- gas-phase DEA reaction Si(SiCl₃)Cl + e⁻ → Si(SiCl₃) + Cl⁻: CCSD(T)//ωB97X-D3(BJ) (remark: not checked against measurements) thermochemical onset at 0 K 0.67 eV
- gas-phase ion-pair formation e⁻ + MoCp2F2 → MoCp2F⁺ + F⁻ + e⁻: B2GP-PLYP-D3(BJ)//ωB97X-D3(BJ) (remark: not checked against measurements) thermochemical onset at 0 K 6.61 eV
- the gas-phase ion-pair formation e⁻ + AlCl2(OSiH3) → AlCl2⁻ + SiH3O⁺ (rearranged) + e⁻: r²SCAN-D4//ωB97X-D3(BJ) (remark: not checked against measurements) thermochemical onset at 0 K 9.72 eV
- gas-phase dissociative ionization e⁻ + Mg(iPr)Cl → MgCl + iPr⁺ + 2 e⁻: r²SCAN-D4//ωB97X-D3(BJ) (remark: not checked against measurements) thermochemical onset at 0 K 9.26 eV
- reaction SbCl₃(NH₃)(g) + e⁻ → SbCl₂(NH₃)⁺(g) + Cl(g) + 2e⁻: r²SCAN-D4//ωB97X-D3(BJ) (remark: not checked against measurements) thermochemical onset at 0 K 10.00 eV
- dissociative electron capture by gaseous MoSCl to give MoS⁻ and atomic chlorine: r²SCAN-D4//ωB97X-D3(BJ) (remark: not checked against measurements) thermochemical onset at 0 K 2.87 eV
- gas-phase PH₃⁺ formation via e⁻ + Pt(CO)₂(PH₃) → Pt(CO)₂ + PH₃⁺ + 2e⁻: PBE0-D3(BJ)//ωB97X-D3(BJ) (remark: not checked against measurements) thermochemical onset at 0 K 10.72 eV
- the gas-phase ion-pair formation e⁻ + Mg(NH2)(OtBu) → Mg(NH2)⁻ + OtBu⁺ (rearranged) + e⁻: PBE0-D3(BJ)//ωB97X-D3(BJ) (remark: not checked against measurements) thermochemical onset at 0 K 8.83 eV
- the gas-phase dissociative ionization e⁻ + BH2(OSiMe3) → BH2 + OSiMe3⁺ (rearranged) + 2 e⁻: B2GP-PLYP-D3(BJ)//ωB97X-D3(BJ) (remark: not checked against measurements) thermochemical onset at 0 K 12.43 eV
- gas-phase dissociative ionization e⁻ + SnCl4(SMe2) → SnCl3(SMe2)⁺ + Cl + 2 e⁻: r²SCAN-D4//ωB97X-D3(BJ) (remark: not checked against measurements) thermochemical onset at 0 K 10.13 eV
- reaction TeO₂(OH)₂(g) + e⁻ → TeO(OH)₂⁺(g) + O(g) + 2e⁻: PBE0-D3(BJ)//ωB97X-D3(BJ) (remark: not checked against measurements) thermochemical onset at 0 K 11.93 eV
- the gas-phase dissociative ionization e⁻ + SnF4(PH3) → SnF4 + PH3⁺ + 2 e⁻: PBE0-D3(BJ)//ωB97X-D3(BJ) (remark: not checked against measurements) thermochemical onset at 0 K 10.33 eV
- the gas-phase dissociative ionization e⁻ + SnEt3Cl → SnEt2Cl⁺ + C2H5 + 2 e⁻: B2GP-PLYP-D3(BJ)//ωB97X-D3(BJ) (remark: not checked against measurements) thermochemical onset at 0 K 9.43 eV
- gas-phase ion-pair formation e⁻ + InMe2(NH2) → InMe(NH2)⁺ + CH3⁻ + e⁻: PBE0-D3(BJ)//ωB97X-D3(BJ) (remark: not checked against measurements) thermochemical onset at 0 K 8.91 eV
- gas-phase dissociative ionization e⁻ + MoO2Cl(OMe) → MoO2Cl + OCH3⁺ (rearranged) + 2 e⁻: B2GP-PLYP-D3(BJ)//ωB97X-D3(BJ) (remark: not checked against measurements) thermochemical onset at 0 K 11.53 eV
- gas-phase dissociative electron attachment e⁻ + n-C5H12 → CH3CH2CH2CH2CH2 + H⁻, parent molecule: pentane: ωB97M-V//ωB97X-D3(BJ) (remark: not checked against measurements) thermochemical onset at 0 K 3.53 eV
- the gas-phase dissociative electron attachment e⁻ + SnFCl2 → SnFCl⁻ + Cl: ωB97M-V//ωB97X-D3(BJ) (remark: not checked against measurements) thermochemical onset at 0 K 0.37 eV
- gas-phase dissociative ionization e⁻ + nPrCHO → CH2CH2CHO⁺ (much stretched) + CH3 + 2 e⁻, parent molecule: butanal: B2GP-PLYP-D3(BJ)//ωB97X-D3(BJ) (remark: this method's mean absolute error is over its lab check's limit; DFT may falsely share the charge between the ion's pieces) thermochemical onset at 0 K 11.74 eV
- the gas-phase dissociative ionization e⁻ + GeFI2 → GeI2 + F⁺ + 2 e⁻: r²SCAN-D4//ωB97X-D3(BJ) (remark: not checked against measurements) thermochemical onset at 0 K 21.12 eV
- the gas-phase dissociative electron attachment e⁻ + MoO2Br → MoOBr⁻ + O: PBE0-D3(BJ)//ωB97X-D3(BJ) (remark: not checked against measurements; a ground state's spin is unsure) thermochemical onset at 0 K 4.69 eV
- gas-phase ion-pair formation e⁻ + BMe2(NH2) → BMe(NH2)⁺ + CH3⁻ + e⁻: ωB97M-V//ωB97X-D3(BJ) (remark: not checked against measurements) thermochemical onset at 0 K 10.38 eV
- gas-phase dissociative ionization e⁻ + PH2(OMe) → PH(OMe)⁺ + H + 2 e⁻: CCSD(T)//ωB97X-D3(BJ) (remark: not checked against measurements) thermochemical onset at 0 K 11.13 eV
- the gas-phase dissociative ionization e⁻ + GeF4(OH2) → GeF4 + H2O⁺ + 2 e⁻: r²SCAN-D4//ωB97X-D3(BJ) (remark: not checked against measurements) thermochemical onset at 0 K 12.71 eV
- gas-phase DEA reaction GeH₂I₂ + e⁻ → GeHI₂ + H⁻: CCSD(T)//ωB97X-D3(BJ) (remark: not checked against measurements) thermochemical onset at 0 K 2.55 eV
- the gas-phase dissociative ionization e⁻ + SnMe2(NH2)2 → SnMe2(NH2) + NH2⁺ + 2 e⁻: PBE0-D3(BJ)//ωB97X-D3(BJ) (remark: not checked against measurements) thermochemical onset at 0 K 14.17 eV
- the gas-phase dissociative ionization e⁻ + VF5 → VF4 + F⁺ + 2 e⁻: r²SCAN-D4//ωB97X-D3(BJ) (remark: not checked against measurements; a structure keeps a stray imaginary mode) thermochemical onset at 0 K 20.90 eV
- gas-phase dissociative ionization e⁻ + GaH2Ph → GaH2 + Ph⁺ + 2 e⁻: CCSD(T)//ωB97X-D3(BJ) (remark: not checked against measurements) thermochemical onset at 0 K 12.02 eV
- fragmentation of gaseous ZrCl(OH)₂ into ZrCl(OH) and OH⁻ upon electron capture: PBE0-D3(BJ)//ωB97X-D3(BJ) (remark: not checked against measurements; a ground state's spin is unsure) thermochemical onset at 0 K 3.96 eV
- reaction VOBr₃(g) + e⁻ → VOBr₂⁺(g) + Br(g) + 2e⁻: CCSD(T)//ωB97X-D3(BJ) (remark: not checked against measurements; some of this molecule's thresholds have a large triples correction) thermochemical onset at 0 K 12.22 eV
- gas-phase ion-pair formation e⁻ + Ge(O)Me → GeO⁻ + CH3⁺ + e⁻: CCSD(T)//ωB97X-D3(BJ) (remark: not checked against measurements) thermochemical onset at 0 K 10.07 eV
- gas-phase dissociative ionization e⁻ + AlMe2(CF3) → AlMe(CF3)⁺ (rearranged) + CH3 + 2 e⁻: ωB97M-V//ωB97X-D3(BJ) (remark: not checked against measurements) thermochemical onset at 0 K 9.38 eV
- gas-phase dissociative ionization e⁻ + SeEtF → SeF + C2H5⁺ + 2 e⁻: B2GP-PLYP-D3(BJ)//ωB97X-D3(BJ) (remark: not checked against measurements) thermochemical onset at 0 K 10.71 eV